[GGA-PBEsol] monoclinic Mo4S5Te2Se (Pm, #6): calculated VBM–CBM gap = 0.24 eV
[GGA-PBEsol] orthorhombic In3AlN3Sb (Pmm2, #25), neutral Al-on-Sb antisite, 32 atoms per supercell: DOS near EF (about ±0.4 eV) = 0.126 states/eV per atom